Calculated properties

Within r2SCAN+rVV10, Ag3ZrTe4 (P-43m) is found to have a heat of formation of -0.36 eV atom⁻¹.
InSiS3 (P-31m) was studied in DD-r2SCANH with spin-orbit coupling, where its bandgap difference (lowest direct − fundamental, DD-r2SCANH) equals 0.79 eV.
Within HSE06, Ra5Ga6O14 (Cmc21) is found to have a calculated E_g of 4.02 eV.
Within G₀W₀@r2SCAN, SrNbO4 (P-1) is found to have a calculated G0W0 band gap of 5.30 eV.